{"formula": "Ga2Al2Te5Se", "sg": "P1, triclinic", "xc": "HSE06", "GaAlTe3–GaAlSe3 mixing energy (Cc endmembers as reference) [meV atom⁻¹]": 4.665}
{"formula": "Ga2Al2TeSe5", "sg": "P1, triclinic", "xc": "HSE06", "GaAlTe3–GaAlSe3 mixing energy (Cc endmembers as reference) [meV atom⁻¹]": 13.82}